Simulation summary

GGA-PBEsol gives the band of the O-H stretch of weakly hydrogen-bonded OH bonded to Si (one mode per cell) at the reacting site before the step O-Hf(C5H5)(OH)2* + H2O → O-Hf(OH)3* + CpH (earlier: HfCp(NMe2)3 binds at O-H and loses NMe2 as HNMe2, then H2O replaces the grafted group's NMe2 with OH, releasing HNMe2 (twice)) on low-cristobalite SiO2(101) (single-silanol coverage: 4.9 nm⁻²) (simulation cell of 1.6 nm²) (remark: such values missed their lab check in r2SCAN+rVV10) a harmonic frequency ω of 3464 1/cm.

GGA-PBEsol gives tin diffusion in the Ir lattice (remark: the same calculation in r2SCAN missed its lab check) an Arrhenius activation energy for diffusion, including any point-defect formation term of 4.21 eV.